First-principles data

| Crystal | Space group | Method | Result |
|---|---|---|---|
| K5AgO2S | P4/mmm | HSE06 | calculated minimum vertical gap between the valence and conduction bands 3.01 eV; calculated fundamental gap including spin–orbit effects 2.89 eV |
| BaP2S6 | C2/c | r²SCAN+rVV10 | formation energy per atom -0.78 eV per atom |
| C18H9Cl3N6O3 | P-1 | r²SCAN+rVV10 | calculated VBM–CBM gap 3.20 eV |
| HfTaGa intermetallic | Fmmm | r2SCAN | C11 305 GPa; C12 108 GPa; C13 82.4 GPa; C22 293 GPa; C23 92.4 GPa; C33 314 GPa |
| Li2BaMnV2O8 | P-3 | r²SCAN+U shifted to the HSE06 gap | threshold energy for direct absorption of 1 per micrometer 3.74 eV; calculated E_onset − Eg 0.00 eV; threshold energy for direct absorption of 10 per micrometer 3.85 eV; linear absorption coefficient (direct transitions, 589 nm) 0.00 per μm; ideal solar conversion efficiency of a 0.5 micron thick PV cell without phonon-assisted absorption 0.4 % |
| La3IrGa3Sn2 intermetallic | P-62m | r2SCAN | electronic DOS at the Fermi energy 0.38 per eV per atom |
| Sn(SCN)2 | P-1 | r²SCAN+rVV10 shifted to the HSE06 gap | n(589 nm) at 22° from the a axis 2.01; refractive index n for 589 nm light polarised at 15° to the c axis 2.36; refractive index at 589 nm nearly normal to the ac plane 2.70 |
| RhPt5In2 intermetallic | Pbam | r2SCAN | In 5p orbital occupancy per atom 2.0; normalized first moment of the occupied In 5p projected density of states about EF -4.57 eV |
| CrRh8Pt2 intermetallic | C2/m | r2SCAN | plasma energy 5.54 eV; rms band velocity at the Fermi level 3.90 ×10⁵ m/s; bulk resistivity × electron mean free path 6.98 ×10⁻¹⁶ Ω m²; minimum plasma energy ħω_p 5.30 eV; largest intraband plasma frequency 5.72 eV; ρ × λ (best axis) 6.71 ×10⁻¹⁶ Ω m² |
| potassium lithium cerium sulfide (K3LiCe3S8) | R-3m | HSE06 | calculated minimum vertical gap between the valence and conduction bands 1.98 eV; calculated fundamental gap including spin–orbit effects 1.80 eV; calculated lowest direct energy gap with spin–orbit effects 1.85 eV |
| AuAlO2 | R-3m | HSE06 | calculated minimum vertical gap between the valence and conduction bands 2.71 eV; calculated fundamental gap including spin–orbit effects 1.67 eV; calculated lowest direct energy gap with spin–orbit effects 2.42 eV |
| Eu3Rh2B2N3 | I4/mmm | r2SCAN | bulk resistivity times mean free path along the axis where the product is largest 40.4 ×10⁻¹⁶ Ω m²; spin polarisation of the current -27 % |
| Sc5CoCu2 intermetallic | Pbam | r2SCAN | ⟨V_Bader⟩(Sc) 12.9 Å^3; ⟨V_Bader⟩(Co) 29.1 Å^3; ⟨V_Bader⟩(Cu) 26.9 Å^3 |
| Ag2Al2GeO6 | C2/m | r2SCAN | Pugh's ductility index (B/G) 3.09; longitudinal sound velocity 5.93 km/s; S-wave velocity VS 2.82 km/s; mean sound velocity vm 3.17 km/s; θD 414 K; minimum phonon thermal conductivity 1.2 W/(m K) |
| bromine monofluoride | P2_12_12_1 | r²SCAN+rVV10 | average QTAIM charge of Br 0.56 e; average QTAIM charge of F -0.56 e |
| IrPdPt intermetallic | P3m1 | r2SCAN | electronic DOS at the Fermi energy 1.52 per eV per atom |
| Ba2Eu(AsO4)2 | R-3m | r2SCAN | first-neighbor distance r(As–O) 1.67 angstrom; first-neighbor distance r(Ba–O) 2.51 angstrom; first-neighbor distance r(Eu–O) 2.66 angstrom |
| Sc2IrPd intermetallic | P4/mmm | r2SCAN | plasma energy 5.83 eV; rms band velocity at the Fermi level 7.38 ×10⁵ m/s; bulk resistivity × electron mean free path 10.9 ×10⁻¹⁶ Ω m²; minimum plasma energy ħω_p 4.88 eV; largest intraband plasma frequency 6.25 eV; ρ × λ (best axis) 9.44 ×10⁻¹⁶ Ω m² |
| C15H14FeO4 | Cc | r²SCAN+rVV10 | E_hull 222 meV atom⁻¹; atomisation energy per atom 5.07 eV per atom; crystallographic density Dx 1.73 g/cm^3 |
| Sr3Cu2O4F2 | I4/mmm | r2SCAN | E_hull 31 meV atom⁻¹; atomisation energy per atom 4.93 eV per atom; crystallographic density Dx 5.40 g/cm^3 |
| palladium chromium selenide (Pd2CrSe6) | C2/m | r²SCAN+rVV10 | formation energy per atom -0.40 eV per atom |
| BaInOsO6 | P312 | r2SCAN | DOS effective mass md* of the conduction band 4.5 m0; Nc at 300 K 2.4e+20 per cm³; CB1–CB2 separation within the CBM spin channel 0.08 eV; hole effective mass 2.8 m0; hole DOS mass mdh 2.4 m0; hole effective density of states (Nv) at 300 K 9.4e+19 per cm³ |
| C10H8N12O2Zn2 | C2/c | r²SCAN+rVV10 | N 2p orbital occupancy per atom 3.6; normalized first moment of the occupied N 2p projected density of states about the VBM -5.19 eV; H 1s orbital occupancy per atom 0.6; normalized first moment of the occupied H 1s projected density of states about the VBM -6.97 eV |
| CaPd3 | R-3m | r2SCAN | average volume per atom 18.3 Å³/atom |